First-principles data

1. Sr3Al2O6 (I4/mmm): a calculation of effective masses (r2SCAN on HSE06's structure, without spin-orbit coupling) (remark: or more) highest hole effective mass in any crystal direction 50 m_0